First-principles data

DFT-r2SCAN gives Hg8SeTe7 (space group Pmm2) a V/N of 34.8 Å^3/atom. LDA+SOC gives Li8AuCu (space group I41/a) a V/N of 14.5 Å^3/atom.